Relaxed structures from a DFT study of In on Hf's site near the interface of amorphous HfO2 on amorphous InGaZn4O7

They can include metastable forms and reference structures, such as a clean host or a free molecule. Learned potentials proposed many of the starting structures, and made any amorphous part.

A periodic cell (Ga22Hf79In23O314Zn88, net moment 1 μB), relaxed in HSE06:
526
Lattice="11 11 0 -11 11 0 0 0 26.5684" pbc="T T T"
O -6.548 8.578 0.149
O 4.33 8.612 0.18
In 2.145 2.634 0.487
O 2.916 6.448 0.536
O 0.074 7.17 0.568
O -0.045 18.113 0.553
O 2.973 17.461 0.656
O -1.296 20.504 0.846
O -4.166 8.934 0.914
O 6.722 8.948 0.946
O -1.269 9.469 0.926
In 1.463 13.509 0.886
Zn -3.614 7.037 1.127
Zn 0.145 10.797 1.071
Zn -3.705 18.075 1.113
Zn 0.162 21.827 1.084
O -9.066 9.984 1.226
O 1.334 4.366 1.283
O -4.828 5.528 1.34
O -4.905 16.507 1.282
Zn -8.131 8.348 1.417
Zn 2.757 8.33 1.385
O 1.814 9.955 1.524
O 5.088 10.944 1.534
Zn -4.864 12.583 1.486
Zn 5.84 12.75 1.463
O 1.281 15.481 1.455
In 7.963 10.48 1.589
O -5.82 10.89 1.572
In -2.964 10.415 1.665
Zn 4.367 6.077 1.911
O -0.13 12.574 2.048
Zn 4.421 16.994 2.001
Zn -7.674 11.03 2.135
Zn -0.776 7.842 2.207
Zn 3.272 11.029 2.212
Zn -0.887 18.917 2.162
O -0.362 1.235 2.29
O -5.57 14.109 2.325
O 7.669 12.37 2.389
O -8.358 12.846 2.366
Zn -5.458 9.072 2.501
Zn 5.473 9.107 2.522
O -3.104 12.284 2.489
O 2.611 12.853 2.505
O 5.328 14.259 2.547
Zn -4.119 15.335 2.646
Zn -4.102 4.313 2.719
O -2.136 15.064 2.692
O -2.145 4.026 2.754
O -2.532 7.187 2.785
Ga -1.666 13.33 2.837
O -2.595 18.192 2.769
Ga -1.811 2.248 2.9
O -6.805 7.794 2.874
O 4.131 7.781 2.87
Zn 1.448 5.063 3.051
Zn 1.46 16.16 3.207
Zn 0.986 1.834 3.543
O 3.463 5.332 3.521
O 0.145 6.429 3.649
O -3.977 9.851 3.598
O 7.007 9.886 3.583
In -7.213 14.167 3.607
O 3.435 16.417 3.632
O 0.091 17.464 3.676
Zn 1.003 12.823 3.757
In 3.725 14.206 3.763
O -0.766 20.136 3.906
O -0.745 9.112 3.951
O -7.066 10.601 4.013
In -1.968 5.639 4.132
O 3.968 10.57 4.052
In -1.985 16.671 4.114
O 1.717 3.472 4.322
Zn -5.24 11.165 4.377
Zn 5.785 11.193 4.398
O 1.72 14.528 4.449
Zn -2.763 8.63 4.464
Zn 8.205 8.672 4.473
O -3.942 4.869 4.635
Ga 3.564 6.961 4.602
O 2.169 8.324 4.606
O -0.991 12.853 4.555
O -3.967 15.859 4.558
Ga 3.588 18.043 4.617
O 2.156 19.348 4.573
O -1.178 1.882 4.651
Zn 10.135 10.955 4.663
Ga 0.404 7.878 4.784
Zn -0.833 10.899 4.755
Ga 0.371 18.925 4.766
O -9.75 11.304 5.046
O -5.956 13.097 4.953
O 5.023 13.07 5.041
O 1.267 11.27 5.121
Ga -8.307 10.031 5.17
Ga 2.725 9.989 5.196
Zn -4.604 14.356 5.516
Zn 6.363 14.356 5.527
O -2.727 7.15 5.685
O -5.965 7.394 5.694
O 5.015 7.362 5.674
O -2.748 18.149 5.669
Zn 1.057 4.639 5.803
O -0.952 4.957 5.874
Zn 1.031 15.686 5.915
O -0.978 15.936 5.861
Zn -4.508 17.137 6.036
Zn -4.498 6.141 6.087
O -2.119 10.387 6.111
O 8.876 10.38 6.08
Zn -1.416 14.039 6.137
Zn -1.456 3.074 6.167
O 2.406 6.044 6.152
O 2.369 17.093 6.277
O 5.993 10.82 6.396
O -5.011 10.871 6.366
Ga 1.168 1.355 6.586
O 0.095 7.9 6.593
O 0.059 18.918 6.571
Ga 1.185 12.329 6.668
Zn -6.344 12.356 6.712
O -3.226 13.409 6.732
Zn 5.309 8.927 6.807
Zn -5.664 8.99 6.752
Zn 4.676 12.287 6.771
O 7.73 13.419 6.803
O 0.504 3.014 6.908
O -7.721 9.491 6.872
O 3.264 9.458 6.915
Ga -3.325 11.5 6.934
Ga 7.677 11.483 6.932
O 0.484 13.985 6.942
O -5.629 15.507 6.885
O 5.351 15.522 6.913
In -1.539 6.544 7.33
O -8.156 12.123 7.341
In -1.552 17.552 7.324
Zn -0.829 20.57 7.343
Zn 3.709 5.316 7.447
Zn -0.817 9.549 7.36
O 2.855 12.091 7.4
Zn 2.01 7.68 7.533
Zn 3.695 16.305 7.5
Zn 1.968 18.665 7.556
O 0.102 0.311 7.676
O 0.079 11.297 7.718
O -3.363 5.515 8.012
O -3.36 16.514 8.014
O 6.27 8.32 8.412
O -4.677 8.351 8.355
Ga -8.337 10.477 8.446
In 6.576 14.647 8.434
Ga 2.668 10.447 8.503
O -5.778 13.044 8.474
O 5.226 13.012 8.514
In -4.436 14.687 8.452
Zn 0.656 3.906 8.694
O -0.313 5.586 8.745
O -1.641 8.392 8.741
O 7.697 11.241 8.743
O -3.326 11.262 8.744
Zn 0.646 14.89 8.733
O -0.312 16.578 8.731
O -1.623 19.395 8.737
O 3.473 6.882 8.752
O 1.449 20.114 8.822
O 2.616 4.164 8.907
O 1.438 9.099 8.865
O 2.612 15.151 8.906
O 3.476 17.905 8.864
Zn -7.682 13.368 9.197
Zn 3.325 13.357 9.218
Ga 0.258 0.941 9.405
Zn -6.376 8.362 9.467
Ga 0.244 11.922 9.452
In -4.257 6.453 9.618
O 4.186 10.237 9.64
O -6.811 10.265 9.583
Zn -5.261 11.546 9.573
Zn 5.749 11.51 9.603
In -4.244 17.498 9.612
Zn 4.568 8.303 9.658
O -0.304 2.608 9.789
In 7.703 9.345 9.816
In -3.333 9.351 9.806
O -8.938 11.8 9.795
O 2.046 11.793 9.825
O -0.314 13.594 9.818
O 5.349 15.903 10.042
O -5.638 15.944 10.058
In -0.128 8.94 10.257
In -0.072 19.953 10.271
In 3.308 5.559 10.417
O -0.901 10.884 10.388
O 10.14 10.905 10.374
Zn -2.76 12.356 10.45
Zn 8.272 12.359 10.419
O -3.649 14.132 10.421
O 7.375 14.128 10.408
Ga -0.727 5.928 10.471
In 3.303 16.518 10.453
Ga -0.706 16.939 10.464
O -2.569 6.118 10.895
O -4.943 7.982 10.851
O 6.224 8.049 10.922
O -2.55 17.129 10.876
O -6.939 13.132 11.047
O 0.545 18.146 11.048
O 0.468 7.167 11.097
O -4.126 11.002 11.084
O 6.929 11.009 11.091
O 4.07 13.108 11.056
Zn -5.441 14.386 11.389
Zn 5.576 14.355 11.367
O -2.098 8.883 11.488
In -7.649 11.008 11.529
O -2.008 19.885 11.481
Zn -2.557 4.266 11.637
O 3.736 7.334 11.575
In 3.339 11.022 11.552
Zn -2.567 15.287 11.632
Zn -0.232 2.627 11.747
O -0.538 4.566 11.712
O -0.565 15.574 11.716
Zn -0.239 13.642 11.77
O -9.377 9.839 11.931
O 1.588 9.911 11.978
Zn 2.022 8.044 12.116
O 2.302 15.617 12.076
O 3.711 17.912 12.082
O 2.43 4.742 12.151
Zn 9.452 10.642 12.232
Zn 2.056 18.981 12.172
Zn -1.561 10.621 12.252
O -1.919 12.601 12.299
O 9.089 12.621 12.297
Zn -8.253 13.732 12.381
Zn 2.75 13.699 12.42
Zn -2.709 18.415 12.524
Zn -2.688 7.39 12.561
Ga -5.827 7.947 12.572
Ga 5.176 8.023 12.575
O -6.282 9.728 12.565
O 4.751 9.824 12.631
O 1.051 1.872 12.936
Zn -4.634 10.792 12.945
Zn 6.424 10.82 12.944
O 1.015 12.879 12.983
Zn 0.578 5.489 13.072
Zn 0.567 16.46 13.081
O -5.835 15.019 13.219
O 5.154 15.025 13.172
O -4.452 7.043 13.431
O 6.527 7.034 13.411
O -7.219 11.923 13.463
O 3.695 11.996 13.475
O -2.814 4.118 13.558
O -2.8 15.11 13.56
Zn 3.501 16.152 13.591
O 1.461 7.156 13.735
Zn -9.937 10.87 13.676
Zn 1.053 10.884 13.716
Zn 3.495 4.991 13.822
O -4.443 12.62 13.813
O 6.55 12.637 13.789
O 1.388 18.136 13.775
O -1.429 6.668 13.893
O -0.797 9.975 13.893
Ga -2.721 13.283 13.865
Ga 8.278 13.291 13.872
O -1.475 17.691 13.9
O -0.79 20.989 13.875
Zn -4.507 5.099 13.997
Zn -4.475 16.106 13.973
Zn -0.231 8.126 14.327
O -3.833 9.616 14.304
O 7.2 9.592 14.274
Zn -0.255 19.137 14.34
O 2.955 3.149 14.392
O 2.955 14.243 14.439
O -0.068 4.285 14.609
O 4.507 8.155 14.64
Zn -6.92 10.247 14.6
Zn 4.078 10.299 14.601
O -6.48 8.219 14.742
Hf -6.18 13.214 14.709
Hf 4.812 13.262 14.672
O -0.066 15.296 14.654
O -8.812 9.713 14.889
O 2.213 9.747 14.924
Hf 1.115 2.697 14.986
Hf 1.127 13.702 14.975
O -1.693 12.546 15.196
O 9.297 12.539 15.196
Hf -1.725 5.245 15.348
Hf 2.59 7.718 15.415
Hf -2.253 10.333 15.399
Hf 8.757 10.356 15.378
Hf -1.71 16.291 15.369
O 3.135 16.774 15.408
Hf 2.567 18.717 15.443
O 3.071 5.755 15.543
Hf -4.498 7.867 15.548
Hf 6.53 7.862 15.505
O -10.029 11.846 15.533
O -3.724 5.925 15.624
O 0.975 11.868 15.604
O -3.722 16.913 15.615
O -6.224 11.687 16.044
O 4.776 11.715 16.02
O 5.128 14.788 16.036
O 0.648 7.939 16.136
O -2.531 8.372 16.142
O -5.929 14.759 16.099
O -2.541 19.375 16.15
O -2.862 3.764 16.219
O 0.637 18.921 16.169
O -2.799 14.793 16.253
O -0.732 10.004 16.635
O -3.445 11.467 16.592
O 7.528 11.464 16.56
O -0.731 20.996 16.595
O 1.814 3.333 16.769
Hf -9.678 10.3 16.846
O 1.807 14.308 16.807
Hf 1.322 10.275 16.868
O -5.593 6.601 17.04
O 5.419 6.582 17.018
O -5.13 9.116 17.037
O 5.849 9.13 16.957
Hf 3.391 15.596 17.049
O -1.182 6.028 17.119
Hf 3.396 4.606 17.234
O 2.924 8.738 17.191
O -8.103 8.786 17.198
Hf -2.258 13.09 17.223
O -1.181 17.054 17.163
Hf 8.695 13.094 17.262
Hf -4.395 4.756 17.403
Hf -4.4 15.732 17.4
Hf -0.888 8.037 17.469
Hf -0.911 19.076 17.48
Hf -5.156 11.073 17.688
Hf 5.849 11.102 17.668
O -0.788 3.488 17.935
O -9.053 11.746 18.009
O 1.927 11.698 18.096
O -0.753 14.525 18.068
Hf -6.543 7.94 18.214
Hf 4.526 7.944 18.171
O 2.944 17.206 18.211
O -0.856 1.029 18.262
O -0.875 12.04 18.335
O -3.752 13.849 18.336
O 3.032 6.243 18.43
O 7.273 13.957 18.409
Hf 0.891 2.323 18.503
Hf 0.904 13.31 18.517
O 4.87 15.288 18.471
O 0.39 9.349 18.62
O -6.058 15.293 18.582
O 0.35 20.438 18.623
O -3.281 5.867 18.792
O -3.305 16.819 18.78
O -2.211 8.66 18.96
O -6.289 9.889 18.977
O 4.755 9.888 18.958
O 7.534 11.395 19.036
O -2.218 19.695 18.987
O 2.434 3.761 19.095
O -3.535 11.268 19.061
Hf -1.362 5.074 19.167
O -5.905 12.487 19.249
O 5.041 12.488 19.162
O 2.327 14.782 19.181
Hf -1.443 16.105 19.196
O 0.272 6.817 19.332
O 0.318 17.912 19.374
Hf -1.686 10.625 19.607
Hf 9.397 10.675 19.604
O -5.339 7.411 19.827
O 5.655 7.47 19.857
Hf 4.192 14.21 20.041
Hf 1.92 16.702 19.976
Hf 1.833 5.613 20.092
Hf -6.832 14.214 20.156
O 0.18 4.369 20.347
Hf -3.308 7.575 20.253
Hf -3.813 13.003 20.315
Hf 1.103 19.794 20.326
O 0.682 1.768 20.421
O -2.238 3.657 20.445
Hf 7.683 7.708 20.36
Hf 1.053 8.743 20.374
Hf 7.29 13.03 20.421
O -2.339 14.633 20.377
O 2.865 18.6 20.443
Hf 4.355 10.985 20.542
O 0.615 13.016 20.531
O -8.585 10.318 20.634
O 2.398 10.267 20.612
Hf -6.629 10.96 20.585
O 0.012 15.704 20.693
O 2.652 7.499 20.85
O -2.052 12.145 20.9
O 9.082 12.193 20.903
O -1.926 6.351 20.951
O -0.139 10.341 21.043
O -2.004 17.399 21.028
O 5.89 14.452 21.065
O 3.554 15.994 21.12
O -0.129 21.28 21.058
O 3.299 12.661 21.169
O -5.107 14.406 21.153
O 3.332 4.79 21.326
O -2.64 9.484 21.333
O 8.306 9.554 21.333
O -7.609 12.64 21.264
O 6.155 11.522 21.421
Hf -0.736 2.815 21.534
O -4.81 11.505 21.456
Hf -6.318 7.375 21.644
Hf -0.986 13.766 21.58
Hf 4.699 7.376 21.697
O 4.747 9.456 21.84
Hf 1.55 11.704 21.829
O -6.218 9.415 21.88
Hf -9.38 11.731 21.959
O -0.018 7.979 22.06
O 0.048 19.08 22.105
O -4.262 7.857 22.153
O 6.713 7.971 22.221
O 1.173 5.808 22.326
O 1.503 17.079 22.25
Hf -0.537 16.956 22.359
O 1.274 2.872 22.598
O 5.703 5.868 22.615
O -5.493 5.836 22.712
Hf -1.021 6.125 22.739
Hf -4.336 9.965 22.652
Hf 6.548 10.037 22.736
O 7.64 13.437 22.713
O -3.216 13.56 22.792
Hf -1.047 9.757 22.854
Hf 9.85 9.889 22.851
O -0.244 0.899 22.978
O 1.433 9.756 23.036
O -0.182 12.252 22.957
O 1.709 14.389 23.045
Hf 6.433 15.035 22.979
Hf -4.686 15.014 23.079
O -0.765 15.094 23.128
Hf 3.022 15.751 23.105
O -0.872 4.109 23.166
Hf 2.425 4.344 23.194
O -9.162 9.847 23.157
O -2.952 5.447 23.427
Hf 1.64 7.633 23.385
O 3.661 7.614 23.381
O 3.559 18.394 23.374
O -6.744 14.45 23.482
Hf 1.564 18.853 23.532
O 4.539 14.414 23.607
O -2.015 7.968 23.668
O -2.672 10.739 23.66
O 8.23 10.832 23.664
O 2.296 12.014 23.773
O -2.138 19.166 23.777
O -8.442 12.11 23.924
O -3.11 16.178 23.902
Hf -3.964 7.05 24.147
Hf -3.908 18.037 24.149
O -5.166 11.431 24.176
O 5.674 11.542 24.248
In 0.215 2.218 24.528
O -4.884 8.861 24.495
Hf 0.565 13.503 24.507
O 0.027 17.724 24.477
O 2.468 5.88 24.633
O 0.039 6.732 24.551
O 5.979 8.822 24.571
Hf -3.224 12.474 24.574
Hf 7.614 12.485 24.669
Hf -6.636 12.763 24.652
O -0.146 20.637 24.722
O -0.345 9.699 24.819
Zn -2.072 4.15 24.888
Hf 3.996 12.851 24.871
Zn -1.767 15.245 24.884
O 2.519 16.676 24.856
Hf 1.748 10.424 24.995
O -4.673 13.992 24.972
O 7.01 14.536 24.958
O -1.559 13.297 25.143
O 1.463 3.715 25.224
O 2.084 8.439 25.243
Hf -9.012 10.482 25.157
O -1.655 2.216 25.314
O 5.523 6.042 25.262
O -5.404 6.095 25.309
Hf 3.939 7.24 25.398
O 2.185 19.431 25.372
Hf -7.082 7.153 25.471
O 2.378 13.87 25.642
Hf -1.133 19.099 25.638
Hf -1.091 8.068 25.715
O 3.592 10.989 25.732
O 0.044 15.147 25.701
O -7.159 11.034 25.787
O -2.817 7.075 25.908
O -2.822 18.058 25.949
O 0.742 11.905 26.044
Hf -5.353 10.098 26.103
Hf 5.5 10.161 26.109
Hf 1.117 5.616 26.246
O -9.985 12.011 26.175
O -0.932 4.869 26.264
O -6.917 13.849 26.322
Zn -5.494 15.332 26.313
Zn 5.84 15.347 26.33
O 7.206 11.373 26.356
O 5.05 13.544 26.394
Hf 1.127 16.671 26.394
O -3.836 11.56 26.466
